Simulation summary

Sr$_2$Pt$_3$ (space group Cmce), (021) face by DFT (r2SCAN) → surface formation energy 1.0 J/m²
Ag$_2$Al$_2$SeS$_3$ (space group C2), (001) face by DFT (r2SCAN) → surface formation energy 0.5 J/m²